Compound	Case	Method	Remark	Result
N2H4* → 2 NH2* step on Ru(0001) bearing an adlayer of 2.9 PF3/nm²	slab area 1.02 × 10⁻¹⁴ cm² per cell	harmonic transition-state theory on r2SCAN+rVV10//rev-vdW-DF2	the same calculation in rev-vdW-DF2 missed its lab check on clean surfaces' barriers; any barrier to entering the layer is left out	log10(reaction probability per collision from the gas) at 300 °C, site blocking by the layer ignored 0.0
the reaction Rh(hfac)(CO)2* → Rh(hfac)(CO)* + CO* on Rh(111) precovered with 10.2 Si per nm²	1.57 nm² cell, hfac: hexafluoroacetylacetonate	harmonic transition-state theory on r2SCAN+rVV10//rev-vdW-DF2	the same calculation in rev-vdW-DF2 missed its lab check on clean surfaces' barriers; the barrier may be too high, as the path starts above the reactants' lowest state; the slab's lower magnetic state isn't used; may be too fast, as any rise to the separated fragments isn't counted	log10 γ at 300 °C, γ = reaction probability per gas-surface collision 0.0